First-principles data

When trifluoroacetylacetone (enol) adsorbed on amorphous SiO2 with 4.1 OH per nm² (coverage 0.69 per nm², intact) is calculated with RPBE-D3//r2SCAN+rVV10 (remark: the same calculation in r2SCAN+rVV10 missed its lab check; one small patch, and a learned potential made the glass; the surface is metastable, as it has a lower form), the adsorption energy (negative if bound) is -0.85 eV.

When SiMe2Cl2 adsorbed on Si(100)-(2×1), with one Cl on each dimer atom (not dissociated, surface concentration 0.85E14 cm-2) is calculated with r2SCAN+rVV10 (remark: not checked against measurements), the adsorption energy (negative if bound) is -0.30 eV.